Calculated properties

1. lanthanum tantalate (#15): first-order quasi-harmonic phonons in HSE06 (with r²SCAN's k-mesh correction) fraction of the positive expansion contribution compensated by NTE modes (mode Grüneisen parameter γi < 0) at 300 K, calculated with HSE06 0.00 %, αa(300 K) from HSE06 -0.6 10⁻⁶/K, b-axis CTE (HSE06, 300 K) 15.6 10⁻⁶/K, coefficient of linear thermal expansion αc along c at 300 K calculated with the HSE06 hybrid functional 13.7 10⁻⁶/K, CLTE in the direction of lowest expansion (HSE06, 300 K) -7.0 10⁻⁶/K, HSE06 maximum directional coefficient of thermal expansion at 300 K 22.7 10⁻⁶/K [experiment: LaTaO4 (layered perovskite): linear thermal expansion coefficient 5.33 10⁻⁶/K (dilatometry)]
2. Sr6Mg23Cd (Fm-3m): first-order quasi-harmonic phonons in HSE06 (with r²SCAN's k-mesh correction) fraction of the positive expansion contribution compensated by NTE modes (mode Grüneisen parameter γi < 0) at 300 K, calculated with HSE06 8 %
3. Cu3Ga (#194): first-order quasi-harmonic phonons in HSE06 (with r²SCAN's k-mesh correction) fraction of the positive expansion contribution compensated by NTE modes (mode Grüneisen parameter γi < 0) at 300 K, calculated with HSE06 0.00 %
4. copper germanide (#194): first-order quasi-harmonic phonons in HSE06 (with r²SCAN's k-mesh correction) fraction of the positive expansion contribution compensated by NTE modes (mode Grüneisen parameter γi < 0) at 300 K, calculated with HSE06 0.00 %